| compound | symmetry | method | result | measured |
|---|---|---|---|---|
| hafnium germanate (HfGeO4) | No. 88 | r2SCAN+rVV10 | density ρ 8.50 g/cm³; energy relative to competing phases -21 meV per atom; energy of cohesion 6.59 eV per atom | - |
| fergusonite lutetium tantalate | No. 15 | DFT-r2SCAN | density ρ 9.82 g/cm³; energy relative to competing phases -60 meV per atom; energy of cohesion 7.46 eV per atom | LuTaO4 (phase not stated): density = 9.75 g/cm³ |
| magnesium hafnate (MgHfO3) | No. 161 | DFT-r2SCAN | density ρ 7.33 g/cm³; energy relative to competing phases 32 meV per atom; energy of cohesion 6.76 eV per atom | - |
| AuV2S4 | No. 44 | DFT-r2SCAN | density ρ 5.23 g/cm³; energy relative to competing phases 27 meV per atom; energy of cohesion 4.41 eV per atom | - |
| Sr4MgIn3 | Im-3m | DFT-r2SCAN | density ρ 4.40 g/cm³; energy relative to competing phases 25 meV per atom; energy of cohesion 2.45 eV per atom; DOS at E_F 0.33 per eV per atom | - |
| β-HfMo2O8 | C2/c | DFT-r2SCAN | density ρ 5.83 g/cm³; energy relative to competing phases -6 meV per atom; energy of cohesion 6.22 eV per atom | - |
| ScCrO4 | No. 65 | r2SCAN+U | density ρ 4.19 g/cm³; energy relative to competing phases 185 meV per atom; DOS at E_F 0.08 per eV per atom | - |
| Cu2Se3 | No. 43 | HSE06+D3 | density ρ 6.24 g/cm³; energy relative to competing phases 140 meV per atom | - |
| Ti5GeSi2 | Cmcm | DFT-r2SCAN | density ρ 4.91 g/cm³; energy relative to competing phases -2 meV per atom; energy of cohesion 5.37 eV per atom; DOS at E_F 0.50 per eV per atom | - |
| DyCo3Si2 | No. 74 | DFT-r2SCAN | density ρ 8.27 g/cm³; energy relative to competing phases 21 meV per atom; DOS at E_F 0.26 per eV per atom | - |
| CaNiIn2 | No. 63 | r2SCAN+rVV10 | density ρ 6.50 g/cm³; energy relative to competing phases 0 meV per atom; energy of cohesion 3.55 eV per atom; DOS at E_F 0.46 per eV per atom | - |
| SrPbO2 | No. 15 | r2SCAN+rVV10 | density ρ 7.75 g/cm³; energy relative to competing phases 16 meV per atom; energy of cohesion 4.80 eV per atom | - |
| PuIn3 | No. 221 | DFT-r2SCAN | density ρ 9.72 g/cm³; energy relative to competing phases -66 meV per atom; energy of cohesion 3.04 eV per atom; DOS at E_F 0.69 per eV per atom | density = 9.9 g/cm³ (partially ordered AuCu3 type, X-ray) |
| KLuZnTe3 | No. 63 | r2SCAN+rVV10 | density ρ 5.81 g/cm³; energy relative to competing phases 12 meV per atom; energy of cohesion 3.67 eV per atom | - |
| SrCu4Ag | Cmmm | DFT-r2SCAN | density ρ 7.41 g/cm³; energy relative to competing phases 33 meV per atom; energy of cohesion 3.44 eV per atom; DOS at E_F 0.41 per eV per atom | - |
| CsCl-type ScCu | - | r2SCAN+rVV10 | density ρ 5.37 g/cm³; energy relative to competing phases -36 meV per atom; energy of cohesion 4.44 eV per atom; DOS at E_F 0.61 per eV per atom | - |
| Ca2In2Te5 | P-3m1 | rev-vdW-DF2 | density ρ 4.91 g/cm³; energy relative to competing phases 39 meV per atom; DOS at E_F 0.02 per eV per atom | - |
| 4H-SnSe2 | P63mc | optB86b-vdW | density ρ 5.85 g/cm³; energy relative to competing phases -19 meV per atom | SnSe2 (trigonal, P-3m1): density = 6.01 g/cm³ |
| La2SnO | No. 129 | DFT-HSE06 | density ρ 6.47 g/cm³; energy relative to competing phases 20 meV per atom | - |
| AgRhS2 | No. 11 | r2SCAN+rVV10 | density ρ 5.99 g/cm³; energy relative to competing phases -5 meV per atom; energy of cohesion 4.24 eV per atom | - |
| PdAu | No. 141 | DFT-r2SCAN | density ρ 15.57 g/cm³; energy relative to competing phases -11 meV per atom; energy of cohesion 3.87 eV per atom; DOS at E_F 0.34 per eV per atom | - |
| Fe2CoAl | Immm | DFT-r2SCAN | density ρ 6.94 g/cm³; energy relative to competing phases 51 meV per atom; energy of cohesion 4.65 eV per atom; DOS at E_F 0.57 per eV per atom | - |
| Pb7TeBr12 | No. 148 | r2SCAN+rVV10 | density ρ 5.54 g/cm³; energy relative to competing phases 63 meV per atom; energy of cohesion 3.04 eV per atom | - |
| SrNiSi3 | I4mm | DFT-PBEsol | density ρ 4.59 g/cm³; energy relative to competing phases -30 meV per atom; DOS at E_F 0.32 per eV per atom | - |
| pyrochlore lutetium pyrogermanate | No. 227 | DFT-r2SCAN | density ρ 8.53 g/cm³; energy relative to competing phases -41 meV per atom; energy of cohesion 6.14 eV per atom | - |
| Ge2MoO5 | No. 14 | DFT-r2SCAN | density ρ 3.93 g/cm³; energy relative to competing phases 176 meV per atom; energy of cohesion 5.09 eV per atom | - |
| MgZn2Se3 | No. 44 | DFT-r2SCAN | density ρ 4.54 g/cm³; energy relative to competing phases 13 meV per atom; energy of cohesion 3.08 eV per atom | - |
| CdBeSe2 | No. 33 | DFT-r2SCAN | density ρ 5.22 g/cm³; energy relative to competing phases 26 meV per atom; energy of cohesion 3.31 eV per atom | - |
| AgInSnS4 | No. 74 | r2SCAN+rVV10 | density ρ 4.99 g/cm³; energy relative to competing phases -30 meV per atom; energy of cohesion 3.66 eV per atom | AgInSnS4 (cubic, Fd-3m): density = 4.91 g/cm³ |
| Sc2(SO4)3 | R-3 | DFT-r2SCAN | density ρ 2.52 g/cm³; energy of cohesion 5.25 eV per atom | density = 2.579 g/cm³ |
| Ca3Rh4Ge4 | Immm | DFT-r2SCAN | density ρ 6.37 g/cm³; energy relative to competing phases 54 meV per atom; energy of cohesion 4.75 eV per atom; DOS at E_F 0.41 per eV per atom | - |
| Zr3RuO | No. 63 | DFT-r2SCAN | density ρ 7.73 g/cm³; energy relative to competing phases 50 meV per atom; energy of cohesion 6.67 eV per atom; DOS at E_F 0.49 per eV per atom | - |